Computed values

## monoclinic ordered CuInSe0.5S1.5 (C2, No. 5)
DFT-r2SCAN results
single-crystal elastic constant C44: 36.9 GPa
single-crystal elastic constant C55: 23.9 GPa
single-crystal elastic constant C66: 36.9 GPa
single-crystal elastic constant C15: -11.3 GPa
single-crystal elastic constant C25: 0.4 GPa
single-crystal elastic constant C35: 10.9 GPa